{"compound": "Mn2IrCoGe2", "space_group": "P-6m2, hexagonal", "system": "Ru substituting for Ir, 1 out of 6", "method": "r²SCAN", "remark": "doubtful: it includes the strain energy of another functional's geometry", "substitution energy E_sub [eV]": 0.4}
{"compound": "ordered Sc0.25In0.75N", "space_group": "P-43m, cubic", "system": "As substituting for N, 1 out of 16", "method": "LDA", "remark": "doubtful: it includes the strain energy of another functional's geometry", "substitution energy E_sub [eV]": 1.7}
{"compound": "Mo4BCP2", "space_group": "P-3m1, trigonal", "system": "As substituting for P, 1 out of 8", "method": "PET-MAD-S 1.6 (machine-learned potential)", "substitution energy E_sub [eV]": 0.8}
{"compound": "SrPb3S2Se2", "space_group": "R-3m, rhombohedral", "system": "K substituting for Sr, 1 out of 4", "method": "PBEsol", "substitution energy E_sub [eV]": 2.5}
{"compound": "ordered Si0.5Ge2.5N4", "space_group": "Pm, monoclinic", "system": "O substituting for N (site 1 of 8), 1 out of 16", "method": "PBEsol", "substitution energy E_sub [eV]": -0.4}
{"compound": "PbAs2O6", "space_group": "P-31m, trigonal", "system": "Sn substituting for As, 1 out of 6", "method": "PBEsol", "substitution energy E_sub [eV]": 0.4}
{"compound": "ordered ScIn0.5Al0.5O3", "space_group": "R3, rhombohedral", "system": "Ti substituting for Al, 1 out of 4", "method": "LDA", "substitution energy E_sub [eV]": 0.8}
{"compound": "CdSnP2 (cadmium tin phosphide)", "space_group": "R3m, rhombohedral", "system": "Bi substituting for Sn, 1 out of 7", "method": "LDA", "remark": "doubtful: it includes the strain energy of another functional's geometry", "substitution energy E_sub [eV]": 1.0}
{"compound": "ordered Ge0.375Si0.625", "space_group": "Pm, monoclinic", "system": "C substituting for Ge (site 2 of 3), 1 out of 12", "method": "MACE-MPA-0 (machine-learned potential)", "substitution energy E_sub [eV]": 1.7}
{"compound": "Sb2S3 (antimony trisulfide)", "space_group": "R-3m, rhombohedral", "system": "Se substituting for S (3-fold site), 1 out of 21", "method": "PET-OMat-S+D3(BJ) (machine-learned potential)", "substitution energy E_sub [eV]": 0.1}
{"compound": "ordered W0.5Mo0.5Te2", "space_group": "P21/m, monoclinic", "system": "Cl substituting for Te (site 3 of 4), 1 out of 16", "method": "SevenNet-l3i5 (machine-learned potential)", "remark": "doubtful: it includes the strain energy of another functional's geometry", "substitution energy E_sub [eV]": -0.5}
{"compound": "ordered InSe0.75S0.25", "space_group": "P3m1, trigonal", "system": "Zn substituting for In (site 3 of 4), 1 out of 16", "method": "MACE-MPA-0 (machine-learned potential)", "remark": "doubtful: it includes the strain energy of another functional's geometry", "substitution energy E_sub [eV]": 0.5}
{"compound": "GaAlO3", "space_group": "P-1, triclinic", "system": "Pb substituting for Al, 1 out of 6", "method": "MACE-MPA-0+D3(BJ) (machine-learned potential)", "substitution energy E_sub [eV]": 6.7}
{"compound": "ordered Sn0.3125Ge0.0625Si0.625", "space_group": "P2, monoclinic", "system": "Ga substituting for Sn (site 2 of 4), 1 out of 10", "method": "SevenNet-0 (machine-learned potential)", "substitution energy E_sub [eV]": -0.3}
{"compound": "ordered Pt2Ge0.5Si0.5", "space_group": "C2/m, monoclinic", "system": "Ga substituting for Si, 1 out of 4", "method": "PET-OMAD-S (machine-learned potential)", "substitution energy E_sub [eV]": 0.7}
{"compound": "YSc2InN4", "space_group": "I4/mmm, tetragonal", "system": "Ca substituting for Sc, 1 out of 8", "method": "PET-MAD-S 1.6 (machine-learned potential)", "substitution energy E_sub [eV]": 2.2}
{"compound": "ordered In0.5Ga0.5Se", "space_group": "P3m1, trigonal", "system": "Pb substituting for Ga (site 2 of 2), 1 out of 8", "method": "PET-OMat-S+D3(BJ) (machine-learned potential)", "substitution energy E_sub [eV]": 1.1}
{"compound": "CdZn5S3Te3", "space_group": "P3m1, trigonal", "system": "P substituting for Te (next to 1 Cd and 3 Zn), 1 out of 9", "method": "LDA", "substitution energy E_sub [eV]": 0.2}
{"compound": "RuNiAl4", "space_group": "R-3m, rhombohedral", "system": "Cu substituting for Ru, 1 out of 4", "method": "SevenNet-0 (machine-learned potential)", "substitution energy E_sub [eV]": 0.1}
{"compound": "TiSiC2", "space_group": "Cm, monoclinic", "system": "As substituting for C (site 3 of 10), 1 out of 20", "method": "r2SCAN+D3(BJ)", "remark": "doubtful: it includes the strain energy of another functional's geometry", "substitution energy E_sub [eV]": 2.5}
{"compound": "SnGe2C", "space_group": "R3m, rhombohedral", "system": "Ga substituting for Ge (next to 3 Ge and 1 Sn), 1 out of 14", "method": "PET-OMat-S (machine-learned potential)", "substitution energy E_sub [eV]": 0.2}
{"compound": "TiTaSi4", "space_group": "F222, orthorhombic", "system": "Ga substituting for Si (14-fold site), 1 out of 24", "method": "SevenNet-l3i5 (machine-learned potential)", "substitution energy E_sub [eV]": 0.4}
{"compound": "WMoS4", "space_group": "P-6m2", "system": "Nb substituting for Mo, under +2% of biaxial strain in the (0001) plane, 1 in 4", "method": "PBEsol", "remark": "doubtful: it includes the strain energy of another functional's geometry", "substitution energy E_sub [eV]": -0.7}
{"compound": "zeta-Nb4C3", "system": "N substituting for C (site 2 of 2), 1 out of 12", "method": "RPBE", "remark": "doubtful: it includes the strain energy of another functional's geometry", "substitution energy E_sub [eV]": -1.0}
{"compound": "InGaZnO4 (IGZO)", "space_group": "R3m, rhombohedral", "system": "Ge substituting for Ga, 1 out of 4", "method": "LDA", "substitution energy E_sub [eV]": 1.7}
{"compound": "Si3CGe2", "space_group": "Cm, monoclinic", "system": "B substituting for Si (site 2 of 6), 1 out of 18", "method": "r2SCAN+D3(BJ)-ATM", "substitution energy E_sub [eV]": 0.5}
{"compound": "ordered Sn0.25Si1.25Ge0.5C", "space_group": "P3m1, trigonal", "system": "N substituting for C (site 4 of 4), 1 out of 12", "method": "PBE", "substitution energy E_sub [eV]": 0.1}
{"compound": "Nb2CSn MAX phase", "system": "B substituting for C, 1 out of 8", "method": "PBEsol", "substitution energy E_sub [eV]": 0.2}
{"compound": "Ga5AlAs3Sb3", "space_group": "R3, rhombohedral", "system": "Pb substituting for Ga (site 3 of 3), 1 out of 10", "method": "PBEsol", "substitution energy E_sub [eV]": 1.4}
{"compound": "Nb2Cr2CN", "space_group": "P4mm, tetragonal", "system": "Zr substituting for Nb (next to 4 C and 1 N), 1 out of 8", "method": "PBEsol", "substitution energy E_sub [eV]": -0.2}
{"compound": "Mg3SSeTe", "space_group": "Imm2, orthorhombic", "system": "Br substituting for S, 1 out of 5", "method": "revTPSS", "remark": "doubtful: it includes the strain energy of another functional's geometry", "substitution energy E_sub [eV]": 1.8}
{"compound": "tetragonal SrC2", "space_group": "I4/mmm", "system": "Ba substituting for Sr, 1 in 8", "method": "SevenNet-0+D3(BJ) (machine-learned potential)", "substitution energy E_sub [eV]": 0.3}